Simulation summary

Calculations on Ni3Pd2Pt3 (Pmmm) with DFT-r2SCAN yield a volume per atom of 13.6 Å3/atom.
With DFT-r2SCAN, we obtain for La2Ag3Al (Fmmm) a La 5d electron count per atom (filled states) of 2.3, a centre of gravity of the occupied La 5d states with respect to the Fermi energy of -1.99 eV, a La 4f electron count per atom (filled states) of 0.2, a centre of gravity of the occupied La 4f states with respect to the Fermi energy of -1.55 eV, an Ag 4d electron count per atom (filled states) of 9.7 and a centre of gravity of the occupied Ag 4d states with respect to the Fermi energy of -5.08 eV.
With DFT-r2SCAN, we obtain for Gd3MgPdCd2Ga2 (Amm2) a μ0M of 1.29 T and a Fermi-level spin polarization of -27 %.
Calculations on Ca3Rh6Si5 (Pmmn) with DFT-r2SCAN yield a mean Ca Bader volume of 12.7 Å3, a mean Rh Bader volume of 20.6 Å3 and a mean Si Bader volume of 15.4 Å3.